First-principles data

scandium carbide Sc2C (No. 164) by SOGGA -> volume 17.5 Å³ per atom
Ru-Al compound Ru2Al3 (No. 139) by r²SCAN -> lattice constant a 3.075 Å, lattice constant c 14.30 Å, density 6.954 g/cm³, mean distance to the nearest neighbour 2.541 Å, mean distance from Ru to its 14 nearest neighbours 2.774 Å